Calculations on the recoil ejection of Br from the surface of initially clean Si(100)-p(2×2) (asymmetric dimers) with 13.5 Br/nm² added (kick along the outward normal to the Br atom, which has 1 Br-Si bond to the surface and is outermost, 1.18 nm² cell at 0 K, one trajectory after a recoil of 5.369 eV) with r2SCAN molecular dynamics yield a maximum restoring force F_max on Br of 2.47 eV/Å, a bromine height increase Δh at peak force of 0.81 Å, an outgoing angle θ_out measured from the normal as the Br gets clear of the surface of 30 degrees, a kinetic energy of Br parallel to the surface at the moment of escape of 0.11 eV, a lattice kinetic energy as the departing Br atom clears the slab of 1.04 eV and a max atomic displacement (slab atoms, at the time of Br escape) of 0.77 Å.